Simulation summary

1. orthorhombic CaMoO3 in No. 62, NSP calculation: r²SCAN enthalpy of formation -2.57 eV atom⁻¹; vs measured: CaMoO3 (Pnma): formation enthalpy -2.57 eV/atom (298 K)
2. monoclinic SrAs3 (strontium triarsenide) in No. 12: PBE D_calc 5.04 g/cc, decomposition energy ΔEd (compound minus competing phases) -33 meV per atom, atomisation energy per atom 3.24 eV atom⁻¹, Fermi-level density of states 0.10 per eV per atom
3. O3-potassium chromite, double counting: following, kelvin: 600: PBEsol+DMFT at 600 K, paramagnetic PM-phase electronic gap within DMFT 2.7 eV, largest long-lived local moment of the paramagnet along a single axis from dynamical mean-field theory 2.9 μB, largest DMFT instantaneous on-site magnetic moment (z component) 3.08 μB
4. cubic VI2 (vanadium diiodide) in No. 227: r2SCAN+U+rVV10 D_calc 5.19 g/cc; vs measured: VI2 (β): density 5.25 g/cm³